Computed values

| Formula | Symmetry | Functional | K_0 [GPa] |
|---|---|---|---|
| Co2Mo | Cmcm, No. 63 | DFT (PBEsol) | 286 |
| Nb2P5Ta | Cmc21, No. 36 | PET-OMat-S (machine-learned potential) | 61 |
| Sc2SSeH2 | P-3m1 | DFT (PBEsol) | 106 |
| BaMgSr2Te4 | Cmmm, No. 65 | DFT (PBEsol) | 37 |
| ordered CdS0.4Se0.4Te0.2 | R3m, No. 160 | PET-MAD-S 1.6 (machine-learned potential) | 49 |
| Mg2PbO4 | Fd-3m | HSE06 hybrid DFT | 144 |
| Pt2ScSi2 | C2/m, No. 12 | HSE06 hybrid DFT | 173 |
| In4NPSb2 | I-4, No. 82 | PET-OMat-S (machine-learned potential) | 53 |
| Fe2NiPd3 | C2/m, No. 12 | EAM (force field) | 173 |
| AsGa3InN3 | P3m1, No. 156 | DFT (PBEsol) | 122 |
| HfLaO6Sb | P312, No. 149 | DFT (PBEsol) | 136 |
| ordered Mg0.5Zn0.5Se | I-42d, No. 122 | BEEF-vdW | 49 |